Simulation summary

Q: What does r²SCAN ΔSCF give for an In atom (with a share of the trapped electrons; neighbours O at 2.09, 2.18, 2.28 and 2.44 Å; nearest metal Zn at 2.54 Å; 4.86 Å from the defect) at an O vacancy holding one H (charge -1; as H on metal; the missing O was bonded to 1 Ga and 3 Zn; nearest metals Zn at 1.8 Å, Zn at 1.9 Å, Zn at 2.0 Å, Ga at 3.0 Å and In at 3.3 Å) in InGaZnO$_4$ (amorphous) (remark: not checked against measurements; a learned potential made the glass; it may ionize in a larger cell; metals trap two of the electrons, and in HSE06 such forms are almost never as stable as charge +1; without the cell's charged background, about 0.2 eV higher per unit of positive charge)?
A: The indium 3d core-level binding energy minus its mean value in the film without defects is -0.79 eV.